When BaCaN4 (C2) (-3% biaxial strain in the (001) plane) is calculated with hybrid DFT (HSE06), the atomic volume is 15.2 Å³/atom.
When cubic MgZrCuAg (F-43m, #216) is calculated with SevenNet-0 (machine-learned potential) (remark: without LO-TO splitting), the highest Γ-point phonon frequency is 230 cm⁻¹.
We ran PET-MAD-S 1.6 (machine-learned potential) on trigonal BaCaAg2As2 (P-3m1, #164) (-2% biaxial strain in the (11-20) plane) and found that its strain-induced change in total energy is 6.635 meV/atom and its mean in-plane stress (negative in compression) is -2.183 GPa.
We ran SCAN0 on trigonal Al6P3As2Sb (P3m1, #156) and found that its computed direct band gap is 2.090 eV.
When cubic LiTiPtGa (F-43m, #216) is calculated with MACE-MPA-0 (machine-learned potential), the aggregate compressional wave velocity VP is 5.091 km s⁻¹, the transverse sound velocity vt of the polycrystalline aggregate is 2.689 km s⁻¹ and the Debye temperature (elastic) is 367.4 K.
When orthorhombic AlCoCuNi (Pmmm, #47) is calculated with hybrid DFT (HSE06), the average DOS within approximately ±0.2 eV of the Fermi level is 0.318 states/eV per atom, the spin polarisation near the Fermi level is -4.66 % and the largest on-site spin moment is 1.875 μ_B.
We ran rigid-ion Morse (force field) on monoclinic CaAl2O4 (P21/m, #11) (-1.6% biaxial strain in the (001) plane) and found that its strain-induced change in total energy is 6.429 meV/atom and its mean in-plane stress (negative in compression) is -6.378 GPa.
We ran hybrid DFT (HSE06) on cubic LiLuNiSn (F-43m, #216) and found that its atomic volume is 16.7 Å³/atom.
When cubic Ra2LuBiO6 (Fm-3m, #225) is calculated with DFT (PBEsol), the lowest zone-center optical phonon frequency (negative if imaginary) is 45.84 cm⁻¹, the ε∞ (isotropic average) is 5.325, the static refractive index n(0) averaged over directions is 2.308 and the optical birefringence (extraordinary minus ordinary) is 0.000.
We ran r2SCAN+D3(BJ)-ATM on tetragonal SrLu2S2H4 (I4/mmm, #139) (remark: without LO-TO splitting) and found that its highest Γ-point phonon frequency is 1148 cm⁻¹.
We ran DFT (PBEsol) on trigonal Ba3FeBi2O9 (P-3m1, #164) (at 3 GPa) and found that its atomic volume is 14.4 Å³/atom.
We ran DFT (PBEsol) on NbAl2Mn3 (P4/mmm) and found that its ΔEf is -0.19 eV/atom.